An F atom (in F2S; bonded to S; F-S 1.62 Å) of reacted SF4 (split into F2S (on Ni) and 2 × F (on Si)) on pristine NiSi(010) in the Pnma setting with b as the smallest lattice parameter (coverage 0.89 per nm²) was studied in r2SCAN ΔSCF on r2SCAN+rVV10 geometries (remark: not checked against measurements; the thin slab distorts; the surface is metastable, as it has a lower form; other products may be lower), where its core-level F 1s binding-energy shift (relative to F bonded to S in gaseous SF4, a mean over 4 such atoms, after adding the adsorbate-free surface's work function) equals -3.96 eV, its initial-state part of the F 1s shift (relative to F bonded to S in gaseous SF4, a mean over 4 such atoms, after adding the adsorbate-free surface's work function) equals -0.51 eV and its final-state (screening) part of the F 1s shift (relative to F bonded to S in gaseous SF4, a mean over 4 such atoms, after adding the adsorbate-free surface's work function) equals -3.45 eV.
Within optB88-vdW//rev-vdW-DF2, the reaction Cu(dmap)2(g) + [Al(N(CH3)2)3]2(g) → Cu(s) + 2 Al(N(CH3)2)2(dmap)(g) + 2 CH3NCH2(g) + H2(g) (dmap: 1-dimethylamino-2-propoxide) (remark: this method missed its lab check, putting depositions too far uphill) is found to have an electronic reaction energy of 0.36 eV, a reaction free energy with each gas at 1 bar (200 °C) of -2.42 eV, a reaction free energy with each gas at 1 bar (300 °C) of -2.92 eV and a reaction free energy with each gas at 1 bar (400 °C) of -3.41 eV.
Within rev-vdW-DF2, the activated complex for sulfur diffusion into the (111) face of molybdenum (1.9 S atoms/nm², between its most stable site on the surface and that 2.15 to 4.3 Å deep) (remark: the saddle leads to a state with a displaced host atom) is found to have a vibrational frequency of S in the fixed host (lower of two modes across the path) of 413 cm⁻¹ and a vibrational frequency of S in the fixed host (higher of two modes across the path) of 500 cm⁻¹.
Within PBEsol on HSE06 geometries, a pair made of a substitutional calcium impurity at the gallium site and a substitutional carbon impurity at the oxygen site in monoclinic gallium oxide (charge 0, spin 1/2, on the O site with 3 Ga at a mean 1.91 Å and the Ga site with 6 O at a mean 2.00 Å, about C1 symmetry, nucleus: Ga with 3 O at 1.84 to 1.87 Å and 1 C at 1.95 Å, 1.95 Å from the atom with the most spin) (remark: the isotropic part lacks core polarization) is found to have an isotropic ⁶⁹Ga hyperfine coupling a of -79.8 MHz and an axial ⁶⁹Ga hyperfine coupling b (A∥ = a + 2b) of 8.49 MHz.
Within r2SCAN+rVV10, the band of the C-H stretch of CH3 bonded to N (the 3rd highest in wavenumber of 3 such; one mode per cell) at the reacting site before the step NMe2* + H* → HNMe2 (earlier: HNMe2 dissociates at a bond to H) on bare Ir(111) surface (1.0 nm² cell) (remark: such values missed their lab check in r2SCAN+rVV10) is found to have a harmonic wavenumber of 2826 cm-1, an anharmonic wavenumber (Morse estimate) of 2659 cm-1 and a harmonic wavenumber with D in place of H of 2053 cm-1.
The reaction GeH3C4H9(g) → GeH2C4H9* + H* (dissociative adsorption) at the two atoms of one dimer (bare Ge and bare Ge) on clean Ge(001)-(2×1) surface (2.56 nm² cell) was studied in HSE06-D3(BJ)//r2SCAN+rVV10 (remark: not checked against measurements), where its adsorption energy before reaction (negative if bound) equals -0.89 eV and its reaction energy (from the separated reactants to the product) equals -2.11 eV.
The band of the skeletal bend at Si bonded to C, N and two O (mixed with the skeletal bend at C bonded to two C and Si; skeletal bend at CH bonded to two C; the 2nd highest in wavenumber of 3 such; one mode per cell) at the reacting site after the step N-H* + SiPh(OMe)3 → N-SiPh(OMe)2* + MeOH on (0001) surface of β-Si3N4 bearing 6.0 NH2 and 6.0 NH per square nanometer (1.5 nm² cell) was studied in r2SCAN+rVV10 (remark: the product may have lower forms; less sure, as it couples to atoms that were held), where its share of the named motion in the band equals 38 %.
A pair made of a substitutional silicon impurity at the germanium site and a substitutional arsenic impurity at the germanium site in rutile germanium dioxide [P42/mnm, #136] (charge 0, spin 1/2, about C2v symmetry) was studied in DD-PBE0 on HSE06 geometries (remark: this charge is never the stable one), where its net spin on all the As atoms equals 0.28 electrons, its net spin on all the Ge atoms equals 0.06 electrons, its net spin on all the O atoms equals 0.65 electrons and its net spin on all the Si atoms equals 0.01 electrons.
platinum in place of an ruthenium atom in amorphous Ru72B28 (mean over sites) was studied in PBEsol on r2SCAN geometries (remark: not checked against measurements; a learned potential made the glass; sites were chosen for an easy hop of the host's atom), where its barrier to hop into a neighbouring Ru vacancy equals 0.57 eV.
the Ti–N bond-breaking step in wet etching of surface-oxidized titanium nitride by aqueous HF with H3O⁺ (Ti(OH)3-NH2 cluster) (3 further explicit waters, etchant at 1 mol/L, its parts already together, an alternative to the lowest path found, a path on which the metal first binds the new group) was studied in ωB97M-V/SMD//B3LYP-D4 (remark: this method missed its lab check; the metal has fewer neighbors than in many solids, so may react far more easily than its film; the metal may hold too few waters; ωB97M-V's barriers on metals are below measured ones), where its Gibbs energy barrier at 25 °C (largest rise from the reactants or any minimum reached first) equals 43.3 kJ/mol.
an isolated slab with 8 metal-atom layers built from bulk P42/nmc Hf0.5Zr0.5O2 in the (100) orientation (indexed on a 3.6 × 3.6 × 5.2 Å cell, Hf and Zr in alternate planes, with 1 HCl taken up on each face per 37 Å² cell) was studied in r2SCAN+rVV10 (remark: not checked against measurements; sensitive to the arrangement of H; the k-mesh can miss a band edge), where its electron affinity (from the bulk band edge, mean of both faces) equals 3.35 eV.
Within HSE06 on r2SCAN geometries, a Zn atom (bonded to 5 O at 2.00 to 2.12 Å) in amorphous In-Ga-Zn-O (In:Ga:Zn = 3:2:1) (defect-free, quenched sample 4) (remark: such values missed their lab check; a learned potential made the glass; the sign means little, as η is near 1) is found to have a quadrupole coupling C_Q of ⁶⁷Zn of 14.0 MHz.
Within ωB97X-D3(BJ), the product complex of the gas-phase protolysis Rh(CH3O)2F4 + CH3OH → Rh(CH3O)3F3 + HF (quartet) is found to have a Rh-F distance (bond that the reaction breaks) of 3.68 Å, a Rh-F Mayer bond order (bond that the reaction breaks) of 0.00, a H-O distance (bond that the reaction breaks) of 3.01 Å, a H-O Mayer bond order (bond that the reaction breaks) of 0.00, a Rh-O distance (bond that the reaction forms) of 1.95 Å and a Rh-O Mayer bond order (bond that the reaction forms) of 0.71.
Within rev-vdW-DF2//r2SCAN+rVV10, the reaction PHC(CH3)3* → PH2* + CH2C(CH3)2(g) (β-hydride elimination; the group's β H atom goes to the P atom that bore the alkyl) at the two atoms of one dimer (Si-PHC(CH3)3 and Si-H) on H/Si(001)-(2×1), H-covered everywhere but the reaction site (2.36 nm² cell) (remark: not checked against measurements) is found to have a reaction energy (to the separated products) of 1.09 eV, a reaction energy (to the adsorbed products, before desorption) of 0.80 eV and a desorption energy of the gaseous product of 0.29 eV.
An interstitial antimony atom in magnesium oxide (MgO) [Fm-3m, #225] (in the lowest form on its migration path) was studied in HSE06 (remark: not checked against measurements), where its relaxation volume (charge -1, Fermi level at the valence band top) equals 53.0 Å³ and its relaxation volume (charge -1, Fermi level at the conduction band bottom) equals 42.6 Å³.
polar o-ZrO2 co-doped on the cation sublattice with Ca (6.25%) and Mo (6.25%) (stress-free, one quasi-random Zr28Ca2Mo2O64 cell, single domain, axis 1 the long one and 3 along the polarization as counted from fluorite) was studied in HSE06 (remark: not checked against measurements), where its elastic constant C11 equals 225 GPa, its elastic constant C22 equals 336 GPa, its elastic constant C33 equals 349 GPa, its elastic constant C23 equals 101 GPa, its elastic constant C13 equals 52 GPa and its elastic constant C12 equals 72 GPa.